LAK with a full core hole on r2SCAN geometries run on a-InZnO (In:Zn = 5:1), O atom (neighbours In at 2.02 Å (which has 5 O), In at 2.09 Å (5 O), In at 2.10 Å (3 O); 2.88 Å from the defect) at an O vacancy (charge 0; the missing O was bonded to 1 In and 2 Zn; nearest metals In at 1.7 Å, Zn at 1.7 Å, Zn at 2.6 Å, In at 3.5 Å and In at 3.6 Å), 1 eV broadening applied, energy calibrant: measured ZnO peak (remark: such values missed their lab check; a learned potential made the glass) finished: O K-edge absorption onset at a cross section of 0.25 Mb = 531.14 eV, center of gravity of the O K-edge absorption from 528 to 548 eV = 538.25 eV, position of the 1st of 4 absorption peaks at the O K edge = 533.9 eV, O K-edge NEXAFS peak energy (2nd peak out of 4) = 537.9 eV, energy of the 3rd of 4 absorption maxima at the oxygen K edge = 540.6 eV, position of the 4th of 4 absorption peaks at the O K edge = 546.8 eV